First-principles data

monoclinic HfO2 (P21/c), interstitial Ag, charge +2, spin 1/2, about Ci symmetry, nucleus: Hf with 7 O at 2.02 to 2.31 Å, 3.31 Å from the atom with the most spin, mean of 2 alike by DD-PBE0 on HSE06 geometries (remark: hardly checked against measurements for such a metal; the isotropic part lacks core polarization) -> isotropic component of the ¹⁷⁷Hf hyperfine tensor -3.78 MHz, dipolar ¹⁷⁷Hf hyperfine coupling constant T (A∥ = a$_{iso}$ + 2T) -0.13 MHz
Ta$_{2}$O$_{5}$ (amorphous, 4.7 surface OH per nm²), Zr atom (in C9H17N2Zr; bonded to 2 N and 5 C, and to O of the surface) of the adsorbed product of the step O-H* + ZrCp(NMe2)3 → O-Zr(C5H5)(NMe2)2* + HNMe2, areal coverage of 0.79 per square nanometer by PBEsol ΔSCF on r2SCAN+rVV10 geometries (remark: its lab check passed, but had no case like this; one small patch, and a learned potential made the glass; the surface is metastable, as it has a lower form; its calibration, in a metal, may not carry over; the product may have lower forms; less sure for a transition metal in a compound) -> binding energy E$_{b}$ of the zirconium 3d5/2 level with respect to the vacuum level of the surface without adsorbates (calibrated to one measured line) 185.32 eV
the reaction Ru(EtCp)(dmpd)* → Ru(EtCp)* + dmpd* on Ru(0001) precovered with 7.5 CO per nm², 1.59 nm² cell, dmpd: 2,4-dimethylpentadienyl by harmonic transition-state theory on rev-vdW-DF2 (remark: this method missed its lab check on clean surfaces' barriers; the barrier may be too high, as the path starts above the reactants' lowest state; DFT didn't follow the whole path; may be too fast, as any rise to the separated fragments isn't counted) -> log10 of the forward rate constant in s⁻¹ at 200 °C -4.7, log10 of the forward rate constant in s⁻¹ at 300 °C -1.8, log10 of the forward rate constant in s⁻¹ at 400 °C 0.3
hexagonal La2O3 (P-3m1), Si on La's site next to interstitial H, charge +2, C1 but nearly Cs symmetry, local vibrational mode: the 3rd highest of 7 by r²SCAN (remark: its lab check passed, but had no case like this; may depend on the cell's size and k-points) -> harm. freq. 871 1/cm, harmonic vibrational frequency of the deuterated defect (H → D) 864 1/cm, ω$_{harm}$ (defect ²⁸Si → ³⁰Si) 858 1/cm
amorphous multicomponent oxide with In, Ga and Zn cations in a mole ratio of 1:4:1, O atom (bonded to 2 Ga and 1 Zn; 1.67 Å from the defect) at an O vacancy (charge +2; the missing O was bonded to 2 Ga and 1 Zn; nearest metals Ga at 1.9 Å, Zn at 2.1 Å, Ga at 2.6 Å, Ga at 3.4 Å and Ga at 3.4 Å) by LAK on r2SCAN geometries (remark: such values missed their lab check; a learned potential made the glass; includes a lasting rearrangement of the glass) -> C_Q(¹⁷O) 6.21 MHz
SiH$_{3}$CH$_{3}$* → SiH$_{2}$CH$_{3}$* + H* over Si-terminated NbSi$_{2}$(10-12) in the presence of 7.8 CH$_{3}$ per nm², lateral cell area: 1.53 nm² by RPBE//rev-vdW-DF2 (remark: the surface itself rearranges; the layer rearranges into a higher form than its reference, and a lower one may exist; an adsorbed state may be short-lived; the barrier may be far too high, as the path may not begin at the reactant's lowest pose; may include a further rebuilding of the surface) -> reverse E$_{a}$ relative to isolated adsorbed products 0.85 eV
H-covered diamond(110), reaction H(g) + H* → H2(g) (abstraction by a radical) at a surface C atom, 1.07 nm² cell by rev-vdW-DF2//r2SCAN+rVV10 (remark: r2SCAN+rVV10 missed its lab check on barriers) -> activation energy from the adsorbed state -0.03 eV, E$_{TS}$ − E(separated reactants) -0.18 eV, activation energy of the reverse reaction starting from the adsorbed products 0.43 eV, energetic span of the reaction path, desorption included (largest rise from any state to a later one) 0.09 eV
amorphous Ga-Zn mixed oxide with a molar Ga-to-Zn ratio of 5:1, Ga atom (neighbours O at 1.85, 1.86 and 1.88 Å; H at 1.55 Å; nearest metal Ga at 2.75 Å; 1.55 Å from the defect) at interstitial H (charge -1; as H on metal; nearest metals Ga at 1.5 Å, Ga at 2.5 Å, Ga at 2.8 Å, Ga at 2.9 Å and Ga at 2.9 Å) by r2SCAN ΔSCF (remark: not checked against measurements; a learned potential made the glass; usually not the lowest form at this charge; includes a lasting rearrangement of the glass; without the cell's charged background, about 0.2 eV higher per unit of positive charge) -> Ga 2p core-level binding energy shift relative to the Ga average in the defect-free film -0.31 eV
an Al vacancy near the interface of SiO2 on the polar faces of Al0.25Ga0.75N, 1.4 Å into the Al0.25Ga0.75N from interface 2, the N face, (000-1), of Al0.25Ga0.75N against SiO2, at a site bonded to 4 N by HSE (remark: one site in one model; the defect moves or rebonds away from this site; includes a wider rearrangement of the stack; not converged with the cell's size; this method missed its lab check; includes rebonding) -> vertical transition level relative to the valence band maximum of Al$_{0.25}$Ga$_{0.75}$N, q = +3 → +2 2.33 eV, E$_{rel}$ (q: +3 → +2, after the vertical transition) 1.18 eV, ΔQ = (Σ m$_{i}$ ΔR_i²)^½ between charge states +3 and +2 27.2 amu^½ Å
the aqueous cleavage of the Cd-Te bond of Cd(OH)(H2O)2-TeH (a cluster model of CdTe) by OH⁻, 3 further explicit waters, etchant at 1 mol/L, hydrolysis by LC-ωPBE-D3(BJ)/SMD//B3LYP-D4 (remark: this method missed its lab check; a structure keeps a stray imaginary mode; includes the metal's uptake of water; the metal may hold too few waters) -> Gibbs free energy of the reactant complex relative to the separated reactants at 25 °C -11.0 kJ mol⁻¹, relative Gibbs free energy of the Cd–Te cleavage TS at 25 °C (separated reactants = 0) 41.5 kJ mol⁻¹, free energy of the product complex with respect to the isolated reactants at 25 °C 34.6 kJ mol⁻¹
adsorbed SiH$_{3}$CH$_{3}$ on Si-terminated Mo$_{3}$Si(110) carrying 8.9 pre-adsorbed Cl per nm², lateral cell area: 1.35 nm² by rev-vdW-DF2 -> C–H bond length in the adsorbate 1.10 Å, C–Si bond length in the adsorbate 1.88 Å, Si–H bond length in the adsorbate 1.49 Å
AlN, $\mathrm{Y_{Al}}$-$\mathrm{v_{Al}}$ associate, charge state 0, total spin 3/2, point group approx. Cs by DD-PBE0 on HSE06 geometries -> net spin magnetization summed over all Al sites 0.02 electrons, net spin magnetization summed over all N sites 2.98 electrons, net spin magnetization summed over all Y sites 0.00 electrons
amorphous In-Ga mixed oxide with a molar In-to-Ga ratio of 1:5, O atom (neighbours Ga at 1.84 Å (which has 4 O), Ga at 1.98 Å (3 O), In at 2.22 Å (6 O); 3.14 Å from the defect) at an O vacancy (charge 0; the missing O was bonded to 1 In and 2 Ga; nearest metals In at 1.8 Å, Ga at 1.8 Å, Ga at 3.0 Å, Ga at 3.1 Å and Ga at 3.5 Å), broadening of 1 eV, energy axis shifted so the ZnO peak matches experiment by r2SCAN with half a core hole (remark: such values missed their lab check; a learned potential made the glass) -> O K-edge XANES onset energy at σ = 0.25 Mb 531.43 eV, centroid energy of the O K-edge absorption spectrum between 528 and 548 eV 538.85 eV, O K-edge XAS peak position (1st of 3 peaks) 535.0 eV, position of the 2nd of 3 oxygen K-edge absorption peaks 538.0 eV, O K-edge XAS peak energy E$_{peak}$ (3rd of 3) 544.7 eV
alpha-quartz SiO$_{2}$ (P3$_{2}$21, #154), $\mathrm{v_{O}}$-$\mathrm{v_{O}}$ associate, overall spin moment 1 μB when the defect charge is +1, 0 μB when it is 0, metastable arrangement when it is 0 by HSE (remark: one charge is never the lowest (negative U); such energies were too low in their lab check) -> vertical transition energy for radiative electron capture, initial charge state +1 1.30 eV, vertical photoionisation energy for electron release from charge state 0 3.94 eV, vertical optical emission energy, defect to valence band, charge 0 before capture 3.88 eV, vertical absorption energy for exciting a valence band electron to the defect at charge +1 6.52 eV
4H-SiC, point defect $\mathrm{Os_{Si}}$, 4H polytype, charge 0, on the Si site with 4 C at 1.89 to 1.90 Å, atom: Si with 4 C at 1.86 to 1.89 Å, 3.1 Å from the defect by r2SCAN ΔSCF (remark: such values missed their lab check; the frozen core may make Si's shifts 10 to 20% too large) -> Si 2p XPS chemical shift vs. the equivalent site in the defect-free crystal -0.14 eV, Si 2p XPS chemical shift vs. the mean of all silicon sites in the defect-free crystal -0.15 eV, initial-state Si 2p binding-energy shift with respect to the corresponding site in the pristine crystal -0.06 eV, screening contribution to the Si 2p binding-energy shift with respect to the corresponding site in the pristine crystal -0.08 eV
amorphous HfO$_{2}$ film on amorphous InGaZn$_{4}$O$_{7}$, O vacancy with added F (charge +1; 1.8 Å into the amorphous HfO2 from the interface; nearest its centre are F at 0.0 Å, Hf at 2.2 Å and Hf at 2.2 Å) in a stack by PBEsol on HSE06 geometries (remark: atoms' shifts narrowly missed their lab check; one small model of the interface) -> defect-induced ΔE$_{B}$(O 1s) (initial state, one atom 2.6 Å from the defect center, higher of 2 distinct values there) 0.26 eV, defect-induced Ga 2p core-level binding-energy shift without final-state effects, for an individual atom 2.7 Å from the defect centre 0.20 eV, defect-induced O 1s core-level binding-energy shift without final-state effects, for an individual atom 2.7 Å from the defect centre 0.12 eV, defect-induced O 1s core-level binding-energy shift without final-state effects, for an individual atom 2.9 Å from the defect centre 0.02 eV, defect-induced O 1s core-level binding-energy shift without final-state effects, for an individual atom 3.1 Å from the defect centre 0.13 eV, defect-induced Zn 2p core-level binding-energy shift without final-state effects, for an individual atom 3.1 Å from the defect centre 0.21 eV
trigonal YOF, point defect $\mathrm{Rh_{Y}}$ by G0W0 from r2SCAN + r2SCAN relaxation energies (remark: less sure for a partly filled d or f shell; the host's gap may be too narrow; not converged with the cell's size; not checked against measurements) -> (+2/+1) thermodynamic transition level above the valence band edge 1.99 eV, (-1/-2) thermodynamic transition level above the valence band edge 4.32 eV
monoclinic ordered Ga$_{0.125}$Al$_{0.875}$N (Cm, #8), point defect $\mathrm{Pb_{Al}}$, chemically ordered alloy, 2a site, 4 N neighbors, mean bond length 1.90 Å by HSE (remark: spin-orbit coupling matters here, and is left out; a charge may not be stable; the host's gap may be too narrow; this method missed its lab check) -> (+1/0) thermodynamic transition level above the valence band edge 3.38 eV, (+1/0) thermodynamic transition level below the conduction band edge 1.84 eV, (0/-1) thermodynamic transition level above the valence band edge 3.56 eV, (0/-1) thermodynamic transition level below the conduction band edge 1.67 eV
Ge(111) with one H bonded to every outermost Ge atom, etch step (*Ge)GeF3 + F(g) → *Ge• + GeF4(g) (F• breaking the last Ge-Ge back bond), A = 1.25 nm² per surface cell by r2SCAN+rVV10 (remark: its electronic state is in doubt) -> reaction ZPE change, ΔZPE_rxn (separated products minus separated reactants) 0.05 eV
amorphous In-Zn mixed oxide with a molar In-to-Zn ratio of 1:1, Zn atom (neighbours O at 1.97, 1.98, 2.02 and 2.10 Å; nearest metal Zn at 2.95 Å; 2.08 Å from the defect) at an O vacancy (charge +2; the missing O was bonded to 2 In and 2 Zn; nearest metals Zn at 2.1 Å, In at 2.3 Å, Zn at 2.5 Å, In at 3.0 Å and In at 3.6 Å) by r2SCAN ΔSCF (remark: not checked against measurements; a learned potential made the glass; includes a lasting rearrangement of the glass; without the cell's charged background, about 0.2 eV higher per unit of positive charge) -> Zn 2p core-level binding energy shift relative to the Zn average in the defect-free film 0.49 eV
diffusion of the interstitial H along the (110) twin boundary in MnP-type NiSi by GGA-PBEsol (remark: not checked against measurements) -> ΔE$_{m}$ ([001]) 0.29 eV, ΔE$_{m}$ ([1-10]) 0.29 eV, lowest-direction migration energy relative to bulk -0.04 eV, migration barrier in the easiest direction minus the bulk's, plus the segregation energy -0.09 eV
interstitial hydrogen near the interfaces of a HfO$_{2}$/SiO$_{2}$ bilayer dielectric on Si(001), 0.5 Å on the a-SiO$_{2}$ side of interface 4, the lower (001) face of Si, +1 state bonded to 1 O, -1 state bonded to 1 Si by HSE (remark: one site in one model; one charge is only metastable; its rebonding leaves an atom further out short of a bond; its depth differs with its charge; this method missed its lab check; includes rebonding) -> energy level above the valence band of silicon for a vertical change of charge state from 0 to +1 0.08 eV, E$_{rel}$ (q: 0 → +1, after the vertical transition) 1.13 eV, ΔQ = (Σ m$_{i}$ ΔR_i²)^½ between charge states +1 and 0 7.0 amu^½ Å
amorphous Si$_{2}$N$_{2}$O surface with 1.7 NH$_{2}$/nm², 3.4 OH/nm² and 3.4 NH/nm², etch step (*NH)(*O)SiF2 + HF(g) + HF(g) → (*NH)SiF3 + *OH + HF(g) (HF breaking the Si-O back bond, with a second HF as the proton's relay; once the site has reacted with 1 HF), at the Si initially bonded to F at 1.58 and 1.60 Å, O at 1.62 Å and N at 1.68 Å, breaking its 1.62 Å bond, 1.18 nm² cell by r2SCAN+rVV10 (remark: this method missed its lab check on barriers; a higher saddle may lie on the way; its edge-sharing tetrahedra may be unusually reactive; one patch of a glass that a learned potential made; one site of one small amorphous model; the saddle covers only a later part of the step; the saddle covers only part of the step; the surface is metastable, as it has a lower form) -> reverse barrier height measured from the adsorbed product state 1.35 eV
gas-phase dissociative electron attachment e⁻ + CoCp(CO)(SMe2) → CoCp(CO)⁻ + Me2S by ωB97M-V//ωB97X-D3(BJ) (remark: not checked against measurements; the double hybrid and the other functionals disagree; a ground state's spin is unsure; spin-contaminated) -> thermodynamic threshold energy at 0 K -0.24 eV